Computed values

When a Sc-for-Si substitution in alpha-quartz silicon(IV) oxide [P3_221, No. 154] (spin-1 center in the +1 charge state, symmetry close to C1) is calculated with HSE06 (remark: a lower, rearranged state exists), the net spin on all the O atoms is 2.02 electrons, the net spin on all the Sc atoms is -0.01 electrons and the net spin on all the Si atoms is -0.01 electrons.